Simulation summary

Formula; Symmetry; System; Method; Result; experiment
CuThAsO; P4/nmm; -; r2SCAN+rVV10; "crystallographic density Dx 9.77 g/cm^3; E_hull (compound itself excluded from the hull) -69 meV atom⁻¹; cohesive energy Ec 6.24 eV atom⁻¹; N(EF) 0.03 per eV per atom"; -
PbSrO2F2; P-4m2; -; r2SCAN; "crystallographic density Dx 6.89 g/cm^3; cohesive energy Ec 4.42 eV atom⁻¹"; -
Hf2Re; I4/mmm; -; PBE; "crystallographic density Dx 15.51 g/cm^3; cohesive energy Ec 7.06 eV atom⁻¹; N(EF) 1.26 per eV per atom"; -
Ba2H2Te; P-3m1; -; r2SCAN; "crystallographic density Dx 4.40 g/cm^3; E_hull (compound itself excluded from the hull) 61 meV atom⁻¹; cohesive energy Ec 3.37 eV atom⁻¹"; -
AgCaSb; Pnma; -; PBE; "crystallographic density Dx 5.89 g/cm^3; E_hull (compound itself excluded from the hull) 8 meV atom⁻¹; cohesive energy Ec 3.08 eV atom⁻¹; N(EF) 0.02 per eV per atom"; -
LiCsCl2; P4/nmm; -; r2SCAN+rVV10; "crystallographic density Dx 3.16 g/cm^3; E_hull (compound itself excluded from the hull) 3 meV atom⁻¹; cohesive energy Ec 3.49 eV atom⁻¹"; -
YIrI; P-3m1; no spin; r2SCAN+rVV10; "crystallographic density Dx 7.73 g/cm^3; cohesive energy Ec 5.66 eV atom⁻¹; N(EF) 0.355 per eV per atom"; -
Ag3PO4; C2/c; -; r2SCAN; "crystallographic density Dx 6.28 g/cm^3; cohesive energy Ec 4.15 eV atom⁻¹"; Ag3PO4 (P-43n): density 6.37 g/cm³
ScEuSb; I4/mmm; -; r2SCAN; "crystallographic density Dx 6.17 g/cm^3; E_hull (compound itself excluded from the hull) -22 meV atom⁻¹; cohesive energy Ec 3.95 eV atom⁻¹; N(EF) 0.63 per eV per atom"; -
GeSe; P6_3mc; -; r2SCAN+rVV10; "crystallographic density Dx 4.10 g/cm^3; E_hull (compound itself excluded from the hull) 121 meV atom⁻¹; cohesive energy Ec 3.50 eV atom⁻¹"; "GeSe (Pnma): cohesive energy 642 kJ/mol, or 3.33 eV per atom (heats of formation); GeSe (orthorhombic, Pnma): density 5.6 g/cm³ (298 K)"
1T-TiS2; -; -; r2SCAN+D4; "crystallographic density Dx 3.18 g/cm^3; E_hull (compound itself excluded from the hull) -28 meV atom⁻¹"; density 3.22 g/cm³ (approximate)
Ag4BaS3; P1; -; r2SCAN+rVV10; "crystallographic density Dx 6.03 g/cm^3; cohesive energy Ec 3.70 eV atom⁻¹"; -
LaSbTe; I4/mmm; -; r2SCAN+rVV10; "crystallographic density Dx 6.92 g/cm^3; E_hull (compound itself excluded from the hull) 15 meV atom⁻¹; cohesive energy Ec 4.66 eV atom⁻¹; N(EF) 0.20 per eV per atom"; -
K2BiF5; Cmcm; -; r2SCAN; "crystallographic density Dx 4.46 g/cm^3; E_hull (compound itself excluded from the hull) 8 meV atom⁻¹; cohesive energy Ec 3.88 eV atom⁻¹"; -
Rh2LuB2C; I4/mmm; -; r2SCAN; "crystallographic density Dx 9.55 g/cm^3; E_hull (compound itself excluded from the hull) 47 meV atom⁻¹; cohesive energy Ec 6.48 eV atom⁻¹; N(EF) 0.32 per eV per atom"; -
beta-GaInO3; -; -; r2SCAN+rVV10; "crystallographic density Dx 6.32 g/cm^3; E_hull (compound itself excluded from the hull) 10 meV atom⁻¹; cohesive energy Ec 4.87 eV atom⁻¹"; -
Pd2LaSi2; I4/mmm; -; r2SCAN; "crystallographic density Dx 7.41 g/cm^3; E_hull (compound itself excluded from the hull) -45 meV atom⁻¹; cohesive energy Ec 5.25 eV atom⁻¹; N(EF) 0.46 per eV per atom"; -
CsRh2S2; I4/mmm; -; PBE; "crystallographic density Dx 5.77 g/cm^3; cohesive energy Ec 4.17 eV atom⁻¹; N(EF) 1.12 per eV per atom"; -
CrLiS2; P-3m1; -; r2SCAN+rVV10; "crystallographic density Dx 3.30 g/cm^3; E_hull (compound itself excluded from the hull) -81 meV atom⁻¹; cohesive energy Ec 4.19 eV atom⁻¹"; density 3.26 g/cm³ (ordered NiAs type, X-ray density, X-ray diffraction)
Zn2MgN2; C2/c; -; r2SCAN; "crystallographic density Dx 5.32 g/cm^3; cohesive energy Ec 3.14 eV atom⁻¹"; -
AlBe71; P-62m; -; r2SCAN; "crystallographic density Dx 1.91 g/cm^3; E_hull (compound itself excluded from the hull) 21 meV atom⁻¹; cohesive energy Ec 3.78 eV atom⁻¹; N(EF) 0.05 per eV per atom"; -
AlAgS2; P3m1; -; r2SCAN+rVV10; "crystallographic density Dx 4.56 g/cm^3; E_hull (compound itself excluded from the hull) 53 meV atom⁻¹; cohesive energy Ec 4.11 eV atom⁻¹"; AlAgS2 (chalcopyrite, I-42d): density 3.94 g/cm³
Bi2Pd3Cs; R-3m; -; r2SCAN+rVV10; "crystallographic density Dx 8.61 g/cm^3; E_hull (compound itself excluded from the hull) 67 meV atom⁻¹; cohesive energy Ec 3.51 eV atom⁻¹; N(EF) 0.57 per eV per atom"; -
La2SmAl6; P6/mmm; -; r2SCAN; "crystallographic density Dx 4.61 g/cm^3; E_hull (compound itself excluded from the hull) 33 meV atom⁻¹; N(EF) 0.40 per eV per atom"; -